Calculated properties

Task: estimate the r2SCAN result for Ba on C's site in 3C-SiC (F-43m) (charge +4).
Answer: distance of the barium atom from its nominal lattice position 0.00 Å